Q: What does r²SCAN give for Cs2AgSbBr6 double perovskite (space group Fm-3m)?
A: The energy of formation is -1.4 eV per atom.

Q: What does r²SCAN give for monoclinic Cu2In2S3Se (space group C2, No. 5)?
A: The energy of formation is -0.6 eV per atom.

Task: estimate the r²SCAN result for rhombohedral Zn2PBr (space group R-3m, No. 166).
Answer: energy of formation -0.4 eV per atom

Q: What does PBE give for hexagonal erbium manganese cobalt carbide ErMn3CoC (space group P6/mmm, No. 191)?
A: The energy of formation is -0.1 eV per atom.

Task: estimate the PBEsol result for trigonal tungsten palladium nickel silicide WPd2NiSi2 (space group P3m1, No. 156).
Answer: energy of formation -0.3 eV per atom

Task: estimate the PET-MAD-S 1.6+D3(BJ) (machine-learned potential) result for monoclinic Ga4PAs2Sb (space group Cm, No. 8).
Answer: energy of formation -0.4 eV per atom

Q: What does LDA give for orthorhombic W3MoSe4Te4 (space group Pmm2, No. 25) (remark: doubtful: it includes the strain energy of another functional's geometry)?
A: The energy of formation is -0.4 eV per atom.

Q: What does PBE give for orthorhombic Ta2CS (space group Amm2, No. 38)?
A: The energy of formation is -0.3 eV per atom.